Computed values

F-decorated V_O near the interface of SiO2 on Si0.75Ge0.25(001) strained to match Si, at a depth of 0.4 Å in amorphous SiO2 from interface 1 / HISS (remark: one site in one model; its depth differs with its charge; not checked against measurements) / dissociation energy for release of a free F atom, defect charge q = 0 in both initial and final states 4.13 eV / E_bind(F) (isolated-atom reference, exothermic positive, E_F = E_CBM of Si0.75Ge0.25) 4.13 eV
nitrogen on the oxygen site with added fluorine near the interface of a-Al2O3 on a-InGaZnO4, at a depth of 6.5 Å in amorphous InGaZnO4 from interface 1 / DFT-HSE06 (remark: one site in one model; includes a wider rearrangement of the stack; its depth differs with its charge; not checked against measurements) / dissociation energy for release of a free F atom, defect charge q = +1 in both initial and final states 3.94 eV / dissociation energy for release of a free F atom, defect charge q = 0 in both initial and final states 4.35 eV / binding energy of F relative to a free F atom (positive if bound), Fermi level at the CBM of amorphous InGaZnO4 3.80 eV
N vacancy plus F close to the interface between Si3N4 and a polar face of GaN, Ga-face (0001) GaN/a-Si3N4 interface 1, 3.4 Å into the Si3N4 / DFT-HSE06 (remark: one site in one model; not checked against measurements) / dissociation energy for release of a free F atom, defect charge q = 0 in both initial and final states 5.45 eV / binding energy with respect to free atomic fluorine (positive if favorable) for a Fermi level at the GaN valence band edge 6.83 eV / energy gain on capture of a neutral F atom from vacuum (Fermi level at the centre of the GaN gap, positive if exothermic) 5.22 eV / E_bind(F) (isolated-atom reference, exothermic positive, E_F = E_CBM of GaN) 5.37 eV
near-interfacial V_O defect with one F atom added, a-Al2O3 on a-SiO2, at a depth of 0.5 Å in amorphous SiO2 from interface 1 / DFT-r2SCAN (remark: one site in one model; includes a wider rearrangement of the stack; not checked against measurements) / dissociation energy for release of a free F atom, defect charge q = +1 in both initial and final states 7.34 eV / binding energy of F relative to a free F atom (positive if bound), Fermi level at midgap of amorphous Al2O3 5.85 eV / binding energy of F relative to a free F atom (positive if bound), Fermi level at the CBM of amorphous Al2O3 5.61 eV